First-principles data

GaBN2 (P-62m) | r2SCAN+rVV10 | mean electron effective mass 0.40 electron masses
monoclinic GeSiO4 (No. 3), ε_[001] = -0.5%, uniaxial | r²SCAN | mean electron effective mass 0.51 electron masses